W3CrO12 [Pmm2] by PBE → theoretical VBM–CBM gap 0.00 eV
ordered Ga0.5Al0.5P0.5Sb0.5 (11-20) surface [R3m], 4.1-Å-thick slab by PBE → theoretical VBM–CBM gap 1.71 eV